Within HSE06, tribarium diarsenide in P-3m1 is found to have a calculated VBM–CBM gap of 0.85 eV. orthorhombic AgCNS in Pnnm was studied in HSE06, where its calculated min. direct gap equals 3.552 eV. Within PBEsol, calcium indium oxide in Cmcm (under biaxial strain of +1.5% in the (100) plane) (remark: without LO-TO splitting) is found to have a top zone-centre optical mode of 583 cm^-1. Within PBEsol, PtRu3Sc2 in R-3m (remark: without LO-TO splitting) is found to have a top zone-centre optical mode of 304 cm^-1. Ca8SnGeP2 in I4/mmm (at 3 GPa) was studied in r²SCAN+SOC, where its atomic volume equals 27.8 Å3/atom. Within WC, YLaCa2 in P4mm is found to have a formation energy per atom of 0.04 eV/atom. SbPO2F6 in P-1 was studied in SevenNet-l3i5+D3(BJ) (machine-learned potential), where its atomic volume equals 14.6 Å3/atom. Within HSE06, Mo3Ir in Pm-3n is found to have a min. optical phonon freq. at Γ (imag. as negative) of 79.25 cm^-1. Within r2SCAN, In4S5Te in C2/m is found to have an atomic volume of 24.7 Å3/atom. Within LDA, ZrTi2Pt3Si3 in P3m1 is found to have a m_e* of 0.47 m_e. Within optB86b-vdW, rhombohedral KNbO3 in R3m (+1.5% shear strain between [11-20] and [1-100]) is found to have a calculated VBM–CBM gap of 1.98 eV. Within SevenNet-l3i5 (machine-learned potential), manganese aluminum in Pm-3m (+2% biaxial strain in (111), no Poisson relaxation) is found to have a min. optical phonon freq. at Γ (imag. as negative) of 279.4 cm^-1.